DFT results

Y3AgIn5 (P31m), neutral In vacancy (9-fold site), 27-atom host supercell, chemical potentials taken from the elemental phases by DFT (r2SCAN) → energy of formation 1.3 eV
ZrReS4, neutral Re on the Zr site in a sheet, 36-atom host supercell, chemical potentials taken from the elemental phases by r²SCAN+SOC (remark: doubtful: it includes the strain energy of another functional's geometry) → energy of formation 2.3 eV
Mg3Y3Au2Ga (P-62m), neutral Au on the Y site, 27-atom host supercell, chemical potentials taken from the elemental phases by r²SCAN+SOC (remark: doubtful: it includes the strain energy of another functional's geometry) → energy of formation 1.5 eV
ZrTi2VN4 (F222), neutral Ti vacancy (site 2 of 2), 32-atom host supercell, chemical potentials taken from the elemental phases by DFT (r2SCAN) → energy of formation 2.8 eV
Y5ScPt6 (C2/m), neutral Y vacancy (next to 8 Pt, 2 Sc and 4 Y), 24-atom host supercell, chemical potentials taken from the elemental phases by OFR2 (remark: doubtful: it includes the strain energy of another functional's geometry) → energy of formation 2.1 eV
ZrAgZnSn (Pmmm), neutral Zr vacancy, 32-atom cell, from the pure elements by hybrid DFT (HSE06) (remark: doubtful: it includes the strain energy of another functional's geometry) → energy of formation 2.4 eV
Cd3HgZn3S7 (R3m), neutral S vacancy (site 3 of 7), 42-atom cell, from the pure elements by DFT (r2SCAN) → energy of formation 2.0 eV
Nb3Pd2 (I4/mmm), neutral O interstitial, 25-atom supercell, Pd-rich conditions by DFT (r2SCAN) → energy of formation -3.3 eV
MgZrAuAg (F-43m), neutral Ag on the Mg site, 32-atom host supercell, chemical potentials taken from the elemental phases by OFR2 (remark: doubtful: it includes the strain energy of another functional's geometry) → energy of formation 0.7 eV
Ba2IrPt3Ge4 (P-4m2), neutral Pt vacancy (4-fold site), 30-atom host supercell, chemical potentials taken from the elemental phases by DFT (PBEsol) → energy of formation 1.5 eV
Ru5CoAl6 (P4/mmm), neutral Ru vacancy (site 1 of 3), 24-atom host supercell, chemical potentials taken from the elemental phases by MS0 (remark: doubtful: it includes the strain energy of another functional's geometry) → energy of formation 1.7 eV
W3MoRu12 (Pmm2), neutral W on the Ru site (site 2 of 8), 32-atom host supercell, chemical potentials taken from the elemental phases by PET-OMAD-S (machine-learned potential) → energy of formation 0.6 eV
Mg2Cd2SeTe3 (Pmm2), neutral Te vacancy (site 2 of 2), 32-atom host supercell, chemical potentials taken from the elemental phases by MACE-MPA-0 (machine-learned potential) → energy of formation 2.8 eV
Au9AgIn2 (P4/mmm), neutral Au vacancy (site 4 of 4), 24-atom host supercell, chemical potentials taken from the elemental phases by MACE-MPA-0 (machine-learned potential) → energy of formation 0.3 eV
SrScAgSSe2 (Cmcm), neutral Se vacancy, 36-atom cell, from the pure elements by hybrid DFT (HSE06) (remark: doubtful: it includes the strain energy of another functional's geometry) → energy of formation 2.8 eV
CaHf4S8 (R-3m), neutral Hf vacancy (site 1 of 2), 26-atom host supercell, chemical potentials taken from the elemental phases by DFT (PBEsol) → energy of formation 5.1 eV
MgCdZnSe3 (Cm), neutral Se vacancy (next to 2 Cd, 1 Mg and 1 Zn), 36-atom host supercell, chemical potentials taken from the elemental phases by hybrid DFT (HSE06) (remark: doubtful: it includes the strain energy of another functional's geometry) → energy of formation 3.2 eV
LiNbO3-type LiReO3, neutral Re on the Li site, 40-atom host supercell, chemical potentials taken from the elemental phases by hybrid DFT (HSE06) (remark: doubtful: it includes the strain energy of another functional's geometry) → energy of formation 4.1 eV
CaPt4Au8 (C2/m), neutral Au on the Pt site, 26-atom host supercell, chemical potentials taken from the elemental phases by DFT (PBEsol) → energy of formation 0.1 eV
Ta5Cr (Cmmm), neutral Ta vacancy (site 3 of 3), 24-atom supercell, Ta-rich conditions by DFT (PBEsol) → energy of formation 2.9 eV
AgZn5Ga4 (R-3m), neutral Ag vacancy, 40-atom host supercell, chemical potentials taken from the elemental phases by DFT (r2SCAN) → energy of formation 0.9 eV
TiNbGaC (P-6m2), neutral C self-interstitial, 32-atom host supercell, chemical potentials taken from the elemental phases by SG4 (remark: doubtful: it includes the strain energy of another functional's geometry) → energy of formation 2.4 eV
In2GaAl3P6 (Pm), neutral In self-interstitial, 24-atom host supercell, chemical potentials taken from the elemental phases by mBEEF (remark: doubtful: it includes the strain energy of another functional's geometry) → energy of formation 4.3 eV
Ta4Rh3 (P6/mmm), neutral N interstitial, 28-atom supercell, Ta-rich conditions by DFT (r2SCAN) → energy of formation -0.8 eV